When interstitial Si (Si_{i}) in 4H-carborundum (4H polytype, charge +4) is calculated with r2SCAN (remark: such values missed their lab check), the initial-state C 1s binding-energy shift from the perfect crystal (mean over 4 atoms 1.8 Å from the defect's centre) is 3.15 eV and the initial-state C 1s binding-energy shift from the perfect crystal (mean over 5 atoms 3.6 Å from the defect's centre) is 1.53 eV.
When N on C's site in C in Fd-3m (charge -1) is calculated with r2SCAN (remark: such values missed their lab check), the initial-state C 1s binding-energy shift from the perfect crystal (one atom 3.1 Å from the defect's centre) is -0.84 eV and the initial-state C 1s binding-energy shift from the perfect crystal (mean over 3 atoms 4.2 Å from the defect's centre) is -1.12 eV.